First-principles data

crystal; symmetry; case; method; remark; result
Sr3SeTe2; #71; (010) surface, thickness t = 13.0 Å; HSEsol; -; ionization potential (IP) 4.93 eV
ZrTiB4; P6/mmm; -; r2SCAN; -; formation energy from the elements -1.08 eV/atom
TaMo3CN; #44; (100) surface, thickness t = 8.5 Å; PBEsol; -; density of states within about 0.2 eV of the Fermi energy 0.638 states/eV per atom
Sc4PSe2S; #10; I atom occupying a S lattice site, 1 in every 4 substituted; TASK; -; density of states within about 0.4 eV of the Fermi energy 0.459 states/eV per atom
LaRh3; C2/m; -; HSE12s; -; density of states within about 0.4 eV of the Fermi energy 0.655 states/eV per atom
BaSrPt; P3m1; neutral Sr vacancy, 27-atom cell; r2SCAN; -; "average nearest-neighbor outward relaxation at the defect site 0.090 Å; largest displacement magnitude among host-lattice atoms 0.101 Å"
Ag9Cu; #83; (101) surface, thickness t = 13.5 Å; HSE06; -; E_vac − EF 4.01 eV
TlAsSe3; #4; neutral vacant As site, 40-site supercell, all Δμ = 0 relative to the elemental phases; LDA; doubtful: it includes the strain energy of another functional's geometry; E_f 1.03 eV
Ti3Ir2Ge3; P-62m; neutral Ge vacancy, 24-atom cell, from the pure elements; PBEsol; -; E_f 2.43 eV
La2Y3ScTe6; #2; neutral La interstitial, 36-site supercell, all Δμ = 0 relative to the elemental phases; r2SCAN; -; E_f 1.94 eV
Ru2Ni3Al5; #65; (100) surface, thickness t = 8.1 Å; GAM; -; density of states within about 0.2 eV of the Fermi energy 0.695 states/eV per atom
Ti5Ge; #65; (100) surface, thickness t = 7.8 Å; r2SCAN+SOC; doubtful: it includes the strain energy of another functional's geometry; surface energy per unit area 1.81 J/m2
Sr2CaMg3; P4/mmm; (110) surface, 8.6 Å film; r2SCAN; -; density of states within about 0.2 eV of the Fermi energy 0.944 states/eV per atom
VNbO4; #51; -; PBEsol; -; formation energy from the elements -2.45 eV/atom
Ni3Fe2Cu3; #65; -; PET-OMat-S (machine-learned potential); -; K0 160 GPa
YNbSn; #129; neutral vacant Sn site, periodic cell with 24 atoms; r2SCAN+D3(BJ)-ATM; -; density of states within about 0.4 eV of the Fermi energy 0.871 states/eV per atom
V7Rh; #139; (100) surface, thickness t = 8.4 Å; SevenNet-0 (machine-learned potential); -; surface energy per unit area 2.58 J/m2
Au3Cu2; Immm; (001) surface, 7.5 Å film; HSE06; -; calculated electronic band gap 0.00 eV
YSc3As4; #65; -; r2SCAN; -; "lattice parameter a 7.880 Å; lattice parameter b 11.15 Å; c-axis lattice parameter 3.943 Å; ρ 5.019 g/cc; average nearest-neighbor distance 2.759 Å; average distance between As and its 6 nearest neighbours 2.788 Å"
Ca2MgO3; #164; (11-20) surface, thickness t = 9.7 Å; HSE06; -; "average nearest-neighbor distance 2.151 Å; film thickness (nucleus to nucleus) 8.291 Å; minimum distance between any two atoms 1.978 Å"
CaPt2AlSi; #129; (100) surface, thickness t = 16.5 Å; optB86b-vdW; doubtful: it includes the strain energy of another functional's geometry; surface energy per unit area 1.32 J/m2
rutile VO2; -; Se atom occupying an O lattice site, 1 in every 16 substituted; r2SCAN; doubtful: the cell may not be fully relaxed; "lattice parameter a 4.860 Å; c-axis lattice parameter 2.863 Å; lattice volume change on a per-atom basis 13.94 %"
LaRhGa6; #123; neutral vacant Rh site, periodic cell with 32 atoms; r2SCAN+SOC; -; density of states within about 0.4 eV of the Fermi energy 0.320 states/eV per atom
Np2Pd2In; #127; Ga atom occupying an In lattice site, 1 in every 6 substituted; HSE06; "not the ground state; doubtful: it includes the strain energy of another functional's geometry"; substitutional energy -0.81 eV